Q: What does r2SCAN+rVV10 give for Rb2MoS4 (Pnma, No. 62)?
A: The electron effective mass mn* (density of states) is 1.2 m0, the effective density of states in the conduction band at 300 K is 3.3e+19 per cm³, the energy distance from the lowest conduction band to the next is 0.12 eV, the hole effective mass is 1.7 m0, the mdh* is 2.3 m0 and the hole effective density of states (Nv) at 300 K is 8.6e+19 per cm³.

Q: What does r²SCAN give for TmNpO4 (R-3m, No. 166)?
A: The electron effective mass mn* (density of states) is 7.4 m0, the effective density of states in the conduction band at 300 K is 5.1e+20 per cm³, the energy separation to the next conduction band of the same spin is 0.09 eV, the exchange splitting between the conduction band minima of the two spin channels is 0.73 eV, the hole effective mass is 2.4 m0 and the mdh* is 1.5 m0.

Task: estimate the r²SCAN result for CsC10 (Im-3).
Answer: electron effective mass mn* (density of states) 7.9 m0, effective density of states in the conduction band at 300 K 5.5e+20 per cm³, energy distance from the lowest conduction band to the next 0.00 eV, hole effective mass 4.5 m0, mdh* 8.7 m0 and hole effective density of states (Nv) at 300 K 6.5e+20 per cm³

Q: What does r²SCAN give for Nb2FePtSn2 (I-42d, No. 122)?
A: The electron effective mass mn* (density of states) is 0.69 m0, the effective density of states in the conduction band at 300 K is 1.4e+19 per cm³, the energy distance from the lowest conduction band to the next is 0.00 eV, the hole effective mass is 1.5 m0, the mdh* is 4.9 m0 and the hole effective density of states (Nv) at 300 K is 2.7e+20 per cm³.

Task: estimate the r²SCAN result for ScAsO4 (Cmcm, No. 63).
Answer: electron effective mass mn* (density of states) 0.86 m0, effective density of states in the conduction band at 300 K 2e+19 per cm³, energy distance from the lowest conduction band to the next 1.15 eV, hole effective mass 2.6 m0, mdh* 4.0 m0 and hole effective density of states (Nv) at 300 K 2e+20 per cm³

Task: estimate the r2SCAN+rVV10 result for Rb2OsBr4F2 (C2/m).
Answer: electron effective mass mn* (density of states) 22 m0, effective density of states in the conduction band at 300 K 2.5e+21 per cm³, energy separation to the next conduction band of the same spin 0.00 eV, hole effective mass 2.3 m0, mdh* 3.6 m0 and hole effective density of states (Nv) at 300 K 1.7e+20 per cm³

Task: estimate the r2SCAN+rVV10 result for Tl4Ta2S11 (P-1, No. 2).
Answer: electron effective mass mn* (density of states) 5.8 m0, effective density of states in the conduction band at 300 K 3.5e+20 per cm³, energy distance from the lowest conduction band to the next 0.01 eV, hole effective mass 1.8 m0, mdh* 3.0 m0 and hole effective density of states (Nv) at 300 K 1.3e+20 per cm³

Q: What does r2SCAN+rVV10 give for CaGa2Se4 (I422)?
A: The electron effective mass mn* (density of states) is 0.33 m0, the effective density of states in the conduction band at 300 K is 4.7e+18 per cm³, the energy distance from the lowest conduction band to the next is 1.81 eV, the hole effective mass is 0.70 m0, the mdh* is 2.0 m0 and the hole effective density of states (Nv) at 300 K is 7e+19 per cm³.

Task: estimate the r2SCAN+rVV10 result for Ba2MgIn2As4 (C2/m, No. 12).
Answer: electron effective mass mn* (density of states) 0.56 m0, effective density of states in the conduction band at 300 K 1e+19 per cm³, energy distance from the lowest conduction band to the next 0.53 eV, hole effective mass 0.56 m0, mdh* 2.6 m0 and hole effective density of states (Nv) at 300 K 1.1e+20 per cm³

Task: estimate the r2SCAN+rVV10 result for Ca3In2Sb4 (Pnnm, No. 58).
Answer: electron effective mass mn* (density of states) 0.65 m0, effective density of states in the conduction band at 300 K 1.3e+19 per cm³, energy distance from the lowest conduction band to the next 0.02 eV, hole effective mass 0.21 m0, mdh* 0.24 m0 and hole effective density of states (Nv) at 300 K 3e+18 per cm³

Task: estimate the r2SCAN+U result for NiCoV4O12 (P1).
Answer: electron effective mass mn* (density of states) 8.6 m0, effective density of states in the conduction band at 300 K 6.3e+20 per cm³, energy separation to the next conduction band of the same spin 0.01 eV, exchange splitting between the conduction band minima of the two spin channels 0.03 eV, hole effective mass 6.8 m0 and mdh* 5.4 m0

Task: estimate the r²SCAN result for Ba2ScNpO6 (Fm-3m, No. 225).
Answer: electron effective mass mn* (density of states) 23 m0, effective density of states in the conduction band at 300 K 2.7e+21 per cm³, energy separation to the next conduction band of the same spin 0.00 eV, hole effective mass 4.2 m0, mdh* 4.6 m0 and hole effective density of states (Nv) at 300 K 2.4e+20 per cm³